Simulation summary

PBEsol+D3(BJ) gives Na2AgTl3S6 (C2/m) (remark: doubtful: it includes the strain energy of another functional's geometry) an E_mix (ref. AgTlS₂ and NaTlS₂, both R-3m) of 10.94 meV/atom.